Simulation summary

| Formula | Symmetry | System | Theory | Remark | Highest Γ-point phonon frequency [cm^-1] |
|---|---|---|---|---|---|
| LaPtBiO | P4/nmm | - | MACE-MPA-0 (machine-learned potential) | doubtful: it relaxed to a cell whose proportions differ from the given one's by over 8%; without LO-TO splitting | 330 |
| Ni₂RhTa | P4/mmm | - | GGA-PBEsol | without LO-TO splitting | 257 |
| In2TeSe | P-6m2 | - | vdW-DF2 | without LO-TO splitting | 183 |
| Tl4AsP3S8Se8 | C2 | - | PET-OMat-S (machine-learned potential) | without LO-TO splitting | 548 |
| CoRhSr₂N | P4/mmm | - | MACE-MPA-0 (machine-learned potential) | without LO-TO splitting | 587 |
| Al₂Co₈TiW | P3m1 | - | PET-OMat-S (machine-learned potential) | without LO-TO splitting | 396 |
| C₄H₁₂F₄O₂Se₂Sn₂ | P1̄ | external pressure of 0.5 GPa | r2SCAN+D3(BJ) | without LO-TO splitting | 3180 |
| TiAlAuSe₄ | I4̄ | - | GGA-PBEsol | without LO-TO splitting | 343 |